crystal; symmetry; case; method; result
Ca3InGeI5; No. 156; compare: mixture; BEEF-vdW; "E_f (BEEF-vdW) -1.278 eV/atom; σ(ΔEf) over the BEEF-vdW ensemble 0.097 eV/atom; ensemble spread of the energy of decomposition into competing phases 11 meV/atom; fraction of the ensemble in which it is lower in energy than the mixture of competing phases 0.0 %"
D019 ZrNi3; -; -; DFT-PBE; compression modulus 173 GPa
Hg2CrMoF6; No. 139; -; DFT-PBE; "ρ 3.90 g cm⁻³; energy relative to competing phases 147 meV/atom; atomisation energy per atom 3.58 eV/atom; electronic density of states at the Fermi level N(EF) 1.08 per eV per atom"
CsRbSr2F6; No. 146; -; GW (G₀W₀@r²SCAN); theoretical Eg 9.92 eV